Calculated properties

PBEsol gives CuFeBi (P4/nmm, #129) a mean density of states in a window of roughly ±0.2 eV centred on E_F of 0.405 states/eV per atom, a spin polarization P close to the Fermi level of -8.71 %, a highest spin moment of any atom of 2.468 Bohr magnetons and a m_L (most magnetic element) of 0.116 Bohr magnetons.

LDA predicts that Zr₃CdC (Cmcm, #63) has a mean density of states in a window of roughly ±0.2 eV centred on E_F of 0.773 states/eV per atom.

r2SCAN gives TbPtC₂ (Amm2, #38) (-1% strain applied along the [100] axis) (remark: doubtful: the cells may be in different spin or electronic states, so their differences needn't come from the stated change) a mean density of states in a window of roughly ±0.2 eV centred on E_F of 0.723 states/eV per atom, an average v_F of 1.497 10⁵ m/s, a spin polarization P close to the Fermi level of -73.72 % and a highest spin moment of any atom of 5.719 Bohr magnetons.

BEEF-vdW predicts that CdTlSbS (R3m) has a mean density of states in a window of roughly ±0.2 eV centred on E_F of 0.084 states/eV per atom.